Within DFT (r2SCAN), Ru at the Σ3 (111)[1-10] symmetric tilt grain boundary in fcc Rh (most stable site, one solute atom per 0.75 nm²) is found to have a shortest Ru-Rh distance from the solute of 2.67 Å, a Bader charge of the Ru solute of 0.23 e, a Hirshfeld magnetic moment on the Ru solute atom of 0.00 μ_B and a volume of the Voronoi polyhedron around the Ru solute of 13.5 Å³.